DFT results

Task: estimate the HSE06 result for Rb₂CuAuC₄ (P4/mmm) (superlattice, 1/1 stacking).
Answer: calculated band gap 3.0 eV

Task: estimate the HSE06 result for Pt₄CoNi (P4/nmm).
Answer: calculated band gap 0.0 eV

Q: What does LDA give for ZrPdPtSiGe (C222) (superlattice, 1/1 stacking)?
A: The calculated band gap is 0.0 eV.

Task: estimate the r2SCAN+D3(BJ) result for a 2D form of Te₂Se (two monolayers in the same orientation, tellurium above tellurium) (remark: doubtful: a label or description may not fit the structure that was computed).
Answer: calculated band gap 0.5 eV

Task: estimate the OFR2 result for Lu2NAs (R-3m).
Answer: calculated band gap 0.0 eV

Q: What does HSE06 give for Ba₃SrCa₄Sn₄ (Pm)?
A: The calculated band gap is 0.6 eV.

Task: estimate the PBEsol result for AgInS₂ (R3m).
Answer: calculated band gap 0.0 eV
When AgInS2 (phase not stated) is measured, the band gap is 1.95 eV.

Task: estimate the r²SCAN result for SrNiRuSiGe (Imm2) (superlattice, 3/3 stacking).
Answer: calculated band gap 0.0 eV

Task: estimate the PBEsol+DMFT result for Ni₄CuAu (P3̄m1) (superlattice, 2/2 stacking).
Answer: calculated band gap 0.0 eV

Q: What does r²SCAN give for Ta₃Al (Cmcm)?
A: The calculated band gap is 0.0 eV.
When Ta3Al (phase not stated) is measured, the band gap is 0 eV (metallic, no gap).

Q: What does HSE06 give for LaRuAl3 (Pm-3m)?
A: The calculated band gap is 0.0 eV.

Q: What does HLE17 give for Fe₆ScAlN (P4/mmm) (superlattice, 2/2 stacking)?
A: The calculated band gap is 0.0 eV.